Simulation summary

Crystal  Space group  Case  Functional  Remark  Result
Sr3C  No. 67  P = 1 GPa  HSE  -  volume per atom 35.1 Å³/atom
B4N3P  No. 38  -  GGA-PBEsol  -  vt (polycrystal) 8.764 km/s; Debye temperature ΘD from the average sound velocity 1479 K
TaRhCoHg  No. 119  -  r²SCAN  -  volume per atom 15.1 Å³/atom
In4Al2Sb3As3  No. 115  ε_biax = -1.2% in the (001) plane  r²SCAN  -  unit cell dimension a 4.328 Å; lattice parameter c 18.84 Å; mass per unit volume 5.191 g/cm³; mean nearest-neighbour distance 2.633 Å; shortest center-to-vertex distance in the Sb coordination polyhedron 2.652 Å; longest Sb–neighbour distance in the first coordination sphere 2.787 Å
ordered Ba0.5Ca0.5Si2  No. 191  -  rSCAN  -  near-Fermi-level density of states (DOS, window half-width ≈ 0.4 eV) 0.476 states/eV per atom
ordered RbK0.5Na0.5CuSb  No. 6  -  PET-OMat-S (machine-learned potential)  without LO-TO splitting  highest Γ-point phonon frequency 234 1/cm
SnPtS4  No. 13  -  LAK  -  electron band mass 0.45 m₀
ordered Mn3Si0.5Ge0.5C  No. 121  ε_biax = +1% in the (001) plane  HSE  doubtful: it relaxed to a cell whose proportions differ from the given one's by over 8%  net magnetic moment μ 2.39 μ_B/atom
InAl7N2As6  Pmm2  -  DFT-LDA  -  near-Fermi-level density of states (DOS, window half-width ≈ 0.4 eV) 0.152 states/eV per atom
ordered Ta0.5Nb0.5Pd2  No. 65  ε_biax = +2% in the (001) plane  HSE  -  volume per atom 16.2 Å³/atom
Ni3Cd  No. 139  in the Ni3Ga lattice  GGA-PBEsol  -  elastic tensor component C12 250.9 GPa; elastic tensor component C13 293.3 GPa; elastic tensor component C33 350.6 GPa; elastic tensor component C44 146.9 GPa; largest local spin magnetic moment μ_spin 0.300 μ_B; VRH Poisson's ratio 0.384
Ca2Zr2N5  P4/mmm  -  r²SCAN  -  volume per atom 15.4 Å³/atom
Sr2Li2TiSe5  No. 12  -  GGA-PBEsol  -  volume per atom 22.9 Å³/atom
LaFI2  No. 160  -  r²SCAN  -  calculated minimum vertical band gap 3.088 eV
Co2Cu7Sn3  No. 44  -  r²SCAN  -  formation energy per atom 0.13 eV/atom
CdRhF6  No. 148  -  vdW-DF-C09  -  near-Fermi-level density of states (DOS, window half-width ≈ 0.2 eV) 0.797 states/eV per atom; spin polarization near EF -86.06 %; largest local spin magnetic moment μ_spin 0.565 μ_B
Mn6Bi2P  P-62m  spins ferromagnetic  r²SCAN  doubtful: it relaxed to a cell whose proportions differ from the given one's by over 8%  volume per atom 17.5 Å³/atom
In2HfCl6  No. 164  -  r²SCAN  doubtful: it includes the strain energy of another functional's geometry  formation energy per atom -1.65 eV/atom
NaAg3HfTe4  No. 215  +2.4% [001] uniaxial strain  SevenNet-0 (machine-learned potential)  -  volume per atom 33.4 Å³/atom
CrPt4  No. 87  -  revTPSS  not the ground state  near-Fermi-level density of states (DOS, window half-width ≈ 0.2 eV) 1.416 states/eV per atom; spin polarization near EF 30.55 %; largest local spin magnetic moment μ_spin 2.733 μ_B
MnRh2WO8  No. 65  ε_biax = -3.6% in the (100) plane  r²SCAN  -  volume per atom 9.9 Å³/atom
Fe3MnNi12  No. 123  -  r2SCAN+rVV10  -  volume per atom 10.8 Å³/atom
Hf2InO  No. 194  -  HSE  -  calculated Eg 0.00 eV
Hf2ZrN  No. 65  -  HSE12s  -  bulk elastic modulus 148 GPa